DFT results

* spinel manganese thiochromite (Fd-3m): vdW-DF2 longitudinal speed of sound 5.83 km/s, transverse speed of sound 3.17 km/s, Debye temperature 390 K
* B1 magnesium monoxide: r2SCAN+rVV10 longitudinal speed of sound 9.88 km/s, transverse speed of sound 6.17 km/s, Debye temperature 962 K; vs experiment: longitudinal speed of sound = 9.699 km/s (rock salt, 298 K, Hill average of single-crystal elastic constants, ultrasonic pulse), transverse speed of sound = 6.04 km/s (rock salt, polycrystal), Debye temperature = 942 K (periclase, 298 K, from elastic constants, from room-temperature elastic data)